DFT results

r²SCAN on HSE06 geometries run on 2H-AlN, (Mg_{Al}–Li_{Al}) defect complex, charge -1, spin 1, about Cs symmetry, nucleus: N with 3 Al at 1.82 to 1.85 Å and 1 Li at 1.92 Å, 3.23 Å from the atom with the most spin, mean of 2 alike finished: C_Q(¹⁴N) = -0.50 MHz, Voronoi spin population of the atom = 0.087 electrons